Simulation summary

Formula  Space group  Theory  Lowest optical phonon frequency at Γ (imaginary shown as negative) [1/cm]
Co1 Pt1 W1  Imm2, #44  PET-OMat-S (machine-learned potential)  112.3